When Ga_{Si}–Hᵢ in alpha-quartz SiO₂ (charge +1, spin 1/2, about C1 symmetry, nucleus: H with 1 O at 0.98 Å, part of the defect, 3.49 Å from the atom with the most spin) is calculated with r²SCAN on HSE06 geometries (remark: HSE06, which gave the structure, may spread the hole too far), the isotropic hyperfine constant a of the ¹H nucleus is 0.11 MHz, the electron–nuclear dipolar coupling A_dip of ¹H (A∥ = A_iso + 2A_dip) is 1.05 MHz and the local spin population from Voronoi analysis is 0.000 electrons.

When thiophene adsorbed on a-HfO₂ slab with 6.7 surface OH per nm² (1.19 nm² periodic slab model) is calculated with optB88-vdW//r²SCAN+rVV10 (remark: not checked against measurements; one patch of a glass that a learned potential made), the adsorption energy for molecular (undissociated) adsorption, negative if favourable is -0.83 eV.

We ran HSE06-D3(BJ)//r²SCAN+rVV10 on the reaction SnCl4 → SnCl3* + Cl* on bare Si(100), with buckled dimers (p(2×2)) (1.18 nm² cell) (remark: not checked against measurements) and found that its energy of the adsorbed products relative to the separated reactants is -3.45 eV.

When a metal with a share of the trapped electrons at interstitial H (charge -1; with two electrons trapped on metals) in amorphous InGaZnO₄ generated with a cooling rate of 3 K/ps is calculated with r2SCAN (remark: such values missed their lab check; a learned potential made the glass; some sites may ionize in a larger cell; most sites include a lasting rearrangement of the glass; most sites are probably less stable than at charge +1), the mean absolute ⁶⁷Zn quadrupolar coupling constant C_Q over 5 sites where that atom is Zn is 24.1 MHz, the ⁶⁷Zn C_Q magnitude (min of 5 Zn sites) is 7.7 MHz, the ⁶⁷Zn C_Q magnitude (max of 5 Zn sites) is 47.3 MHz, the 1σ spread in the magnitude of C_Q(⁶⁷Zn) across 5 Zn sites is 14.4 MHz, the average absolute value of e²qQ/h (C_Q) for ⁷¹Ga at 10 such sites occupied by gallium is 19.9 MHz and the minimum magnitude of C_Q(⁷¹Ga) over 10 such Ga sites is 7.3 MHz.

We ran r²SCAN-D4//PBE0-D3(BJ) on the gas-phase reaction Te(tBu)2 → TeH(tBu) + Me2C=CH2 (remark: not checked against measurements) and found that its enthalpy of reaction at 298 K is 71.5 kJ mol⁻¹.

When diffusion of the interstitial C along the coincidence interface of tetragonal WSi2(110) with Ti-terminated TiN(111) (4:9 lattice match, 0.2° rotation, strains of 1.2% and 0.4% in TiN) is calculated with PBEsol (remark: the same calculation in r2SCAN missed its lab check; an idealized interface), the migration activation energy E_a,m parallel to [1̄11] is 1.95 eV, the migration energy in the plane, orthogonal to [1̄11] is 1.95 eV, the minimum migration barrier over directions, relative to the bulk value is 1.03 eV and the migration barrier in the easiest direction minus the bulk's, plus the segregation energy is -2.56 eV.

When the aqueous conversion of [Hf(HO2)(OH)(H2O)5]²⁺ (distorted dodecahedral, singlet, ligand bound by 1 O and 1 OH, protonated at coordinated O) to [Hf(O2)(H2O)5]²⁺ (pentagonal bipyramidal, singlet, ligand bound by 2 O) (balanced by liquid water; ligand, in any protonation state: peroxide) is calculated with LC-ωPBE-D3(BJ)/SMD//B3LYP-D4 with no outer waters (remark: not checked against measurements), the standard free energy change ΔG° at 25 °C is 0.4 kJ mol⁻¹.

We ran r²SCAN-D4//ωB97X-D3(BJ) on the gas-phase ion-pair formation e⁻ + Ti(NH2)(NMe2)2 → Ti(NMe2)2⁺ + NH2⁻ + e⁻ (remark: not checked against measurements) and found that its thermochemical threshold at 0 K is 9.21 eV.

We ran r²SCAN+rVV10 on one CO molecule in SiOCN glass (H atomic fraction 11%, model stoichiometry Si₄₀O₄₀N₁₈C₁₀H₁₄) (at one cell's bottleneck, in a ring of 9 Si, 3 C, 3 N and 3 O atoms, centred 2.23 Å from the nearest atom of the undisturbed glass, closest contact O to H 2.38 Å) (remark: not checked against measurements; the glass is a bond-switching model; for the intact gas, which may also react with the glass; the barrier is only a lower bound for its path) and found that its permeation energy barrier ΔE_perm (top of the easiest pathway through the glass, with the free gas as zero) is 0.66 eV, its activation energy for diffusion, from the most stable site to the top of the easiest path through the glass is 1.01 eV and its zero-point energy correction to the permeation barrier is 0.05 eV.

When Sn at the Cu(111)/α-quartz SiO₂(0001) coincidence interface with O-terminated SiO₂ (1 solute per 0.66 nm², 4:1 surface unit cell match, twist angle 0°, SiO₂ strain 2.8% and 2.8%) is calculated with r2SCAN (remark: this method missed its lab check; an idealized interface, with no sites tried inside the SiO2; the conductor would break within itself first; the bare oxygen-rich face may have a lower form), the Rice-Wang embrittlement energy per solute atom, signed negative for embrittlers and positive for cohesion enhancers, solute ending up on the Cu fracture surface is -1.18 eV and the ΔW_sep (solute on the Cu fracture surface) is -0.28 J/m2.

We ran r²SCAN+rVV10 on PH₃ on clean RuAl(110) (1.00 intact molecules per nm²) (remark: at best metastable, as a reacted form is lower in r2SCAN+rVV10) and found that its total Bader charge summed over the adsorbate atoms, net of nuclear charge is 0.09 e and its Δφ upon adsorption is -0.47 eV.

We ran RPBE//rev-vdW-DF2 on CO-precovered Rh(111) (7.9 CO per nm²) with adsorbed RhCl(CO)₂ (periodic surface cell of 1.01 square nanometres) (remark: the same calculation in rev-vdW-DF2 missed its lab check on clean surfaces; an adsorbed state may be short-lived) and found that its binding energy to the surface (negative if bound) is 0.10 eV and its weakening of adsorption relative to the clean surface (positive if weaker) is 2.02 eV.

We ran RPBE ΔSCF on r²SCAN+rVV10 geometries on a C atom (in C5H2F5O2; bonded to 3 F and C) of reacted hexafluoroacetylacetone (enol) (split into C5H2F5O2 (on Ti) and F (on Ti)) on clean TiN(100) slab (adsorption density 0.86 nm⁻²) (remark: not checked against measurements; other products may be lower) and found that its core-level C 1s binding-energy shift (relative to C bonded to 3 F and C in gaseous Hhfac, 1.32, 1.34, 1.35 and 1.54 Å from its heavy neighbours, after adding the adsorbate-free surface's work function) is -3.83 eV.

When the reaction Mo(NH)Cl* → Mo(NH)* + Cl* on Mo/N-terminated β-Mo2N(001) is calculated with optB88-vdW//rev-vdW-DF2 (remark: this method puts whole depositions too far uphill; the program warned about an electronic state), the reaction energy for separately adsorbed reactants and products is 0.87 eV.

When interstitial H near the monoclinic HfO₂(001)/amorphous SiO₂ interface (inside the monoclinic HfO₂ layer, 4.7 Å away from interface 1, 1-fold coordinated by O at charge +1 and 3-fold by Hf at charge -1) is calculated with HSE06 (remark: one site in one model; this method missed its lab check; includes rebonding), the ΔQ (+1/-1) is 6.7 amu^½ Å.

When monoclinic (P21/c) HfO2 with Al on 6.25% of the cation sites and Ta on 6.25% of the cation sites (stress-free, one quasi-random Hf28Al2Ta2O64 cell) is calculated with HSE06 (remark: not checked against measurements), the average ion-clamped dielectric constant ε_∞ is 4.27.

When the Tiᵢ defect in fluorite CaF₂ is calculated with DD-RSH-CAM (remark: the guest may have taken a host atom's site), the r_min(Ti–F), charge state q = +4 is 1.87 Å and the r_min(Ti–F), charge state q = +3 is 1.94 Å.

We ran r2SCAN on Pca2₁ HfO₂ with 9.38% Co on cation sites, compensated by vacancies on 4.69% of O sites (σ = 0, Hf₂₉Co₃O₆₁ SQS (one configuration), homogeneous P reversal through P4_2/nmc) (remark: the same calculation in r2SCAN+rVV10 missed its lab check; real films switch at far lower fields) and found that its intrinsic E_c from the steepest slope of the path (forward) is 7.9 MV/cm and its intrinsic coercive field from the maximum slope of the switching path, backward is 5.7 MV/cm.

When cobalt cluster (n = 4) on a monolayer MoSe₂ support (putative global minimum, unreacted with the surface) is calculated with r²SCAN+rVV10 (remark: this method missed its lab check; rests on an intact structure that is metastable against reacting with the surface), the E_b = [n E_adatom/slab − E_cluster/slab − (n − 1) E_slab]/n is 0.64 eV, the single-atom removal energy, referenced to an isolated adatom on the surface is 1.26 eV, the binding energy per atom relative to free atoms (positive = bound) is 2.64 eV and the E_frag (2 + 2 atoms, fragments adsorbed) is 1.26 eV.

When one H2O molecule on free-standing pristine monolayer InSe is calculated with r²SCAN+rVV10 (remark: r2SCAN+rVV10 missed its lab check on the few such cases measured; an electronic state is unsure), the energy in the potential well inside the pore with respect to the isolated gas species is 0.88 eV.

We ran RPBE on rescaled rev-vdW-DF2 geometries on Ga-doped stepped Mo(321) (one dopant atom on the Mo site 4.0 Å below the surface) (remark: the same calculation in rev-vdW-DF2 missed its lab check on pure metals) and found that its reaction energy of Ga-for-Mo substitution by GaH₃ gas, with 3/2 H₂(g) and solid Mo as by-products is -1.16 eV.

When the electron-attachment-induced cleavage of vapor-phase IrO₂I₂ into neutral IrO₂I and the atomic iodine anion is calculated with B2GP-PLYP-D3(BJ)//ωB97X-D3(BJ) (remark: not checked against measurements; spin-contaminated), the thermochemical threshold at 0 K is -2.63 eV.

When a free-standing 0.24 nm thick (111) film of Au [Fm-3m] (1 atomic layer, 300 K, current along [1-21]) is calculated with RPBE on rescaled r²SCAN geometries (remark: not checked against measurements), the width-normalized ballistic conductance is 2.78 G₀/nm, the ballistic conductance per unit area is 0.888 ×10¹⁵ S/m², the per-area ballistic conductance ratio (G/A)/(G/A)_bulk is 1.06 and the electrical conductivity normalized to the bulk value for the same constant relaxation time is 1.28.

When a capacitor at V = 0 (film: wurtzite ZnO (0001), both electrodes: NbN (111) with N termination) (single-domain film of 8 cation layers, sharp interfaces, rocksalt NbN electrodes strained to the film lattice) is calculated with r²SCAN+rVV10 (remark: the same calculation in HSE06 missed its lab check; an electrode reconstructed; sensitive to the k-mesh; carriers spilled into the film in r2SCAN+rVV10, so barriers and fields reflect a pinned band edge, not the interface), the n-type Schottky barrier with polarisation pointing away from the interface is -0.59 eV, the n-type Schottky barrier with polarisation pointing towards the interface is -0.03 eV, the hole Schottky barrier height with polarization pointing away from the interface is 1.78 eV and the depth of the valence-band maximum below the electrode Fermi level (P toward the interface) is 1.22 eV.